NiMgGe3O8 (R-3m, rhombohedral) | r2SCAN | largest atomic moment: 1.67 μB | magnetisation: 0.00 T | lead of parallel spins over the best other order: -9 meV per magnetic atom
RhFe (P4/nmm, tetragonal), (101) slab | r2SCAN | surface energy: 2.35 J/m²
GaTa3N (Cmcm, orthorhombic) | r2SCAN | density: 14.59 g/cm³ | energy above competing phases: 48 meV/atom | cohesive energy: 7.02 eV/atom | states at Fermi level: 0.38 per eV per atom
AlRu12Zr3C4 (P4/mmm, tetragonal) | HSE06 | formation energy: -0.45 eV per atom
Ni2CoH (P-3m1, trigonal) | r2SCAN | bulk modulus: 217 GPa
Ni5Sb4O15 (P-3) | r2SCAN | bulk modulus: 200 GPa
AlNbCo2 (Cmcm, orthorhombic) | r2SCAN | net magnetic moment: 0.50 μB per atom [lab value: AlNbCo2 (Fm-3m): saturation moment per atom = 0.338 μB (at 4.2 or 5 K)]
Co4FeMn3 (P4/mmm, tetragonal), (001) slab | r2SCAN | surface energy: 2.40 J/m²
Rh3NiNa2Si4 (Pmm2, orthorhombic) | r2SCAN+rVV10 | volume: 15.8 Å³ per atom
CdSrB2O5 (P21/c, monoclinic) | r2SCAN | formation energy: -2.55 eV per atom
Pt7Mg4Sm23 (P63mc, hexagonal) | r2SCAN | formation energy: -0.64 eV per atom
Al4TaTiLi2 (P4/mmm, tetragonal) | r2SCAN | volume: 15.3 Å³ per atom